DFT results

- cubic diamond (C), B–S complex (B(C)–S(C)), charge 0, spin 1/2, about Cs symmetry, nucleus: S with 3 C at 1.70 to 1.76 Å and 1 B at 1.72 Å, part of the defect and with the most spin: PBEsol on HSE06 geometries (remark: the sign means little, as η is near 1) ³³S NQCC 15.7 MHz
- α-quartz SiO2, S–Zr complex (S(O)–Zr(Si)), charge +1, spin 1/2, about C1 symmetry, nucleus: S with 1 Si at 2.13 Å and 1 Zr at 2.75 Å, part of the defect and with the most spin: PBEsol on HSE06 geometries ³³S NQCC -36.1 MHz, spin density integrated over the atom's Voronoi cell 0.807 electrons
- ZnO, Li–S complex (Li(Zn)–S(O)), charge 0, spin 1/2, about Cs symmetry, nucleus: S with 3 Zn at 2.28 to 2.30 Å and 1 Li at 2.43 Å, part of the defect and with the most spin: DD-PBE0 on HSE06 geometries (remark: this charge is never the stable one) ³³S NQCC -32.6 MHz, spin density integrated over the atom's Voronoi cell 0.587 electrons
- BN (F-43m, no. 216), C–S complex (C(N)–S(N)), charge +1, spin 1/2, about Cs symmetry, nucleus: S with 4 B at 1.79 to 1.81 Å, part of the defect, 2.5 Å from the atom with the most spin: PBEsol on HSE06 geometries ³³S NQCC -5.48 MHz, spin density integrated over the atom's Voronoi cell 0.077 electrons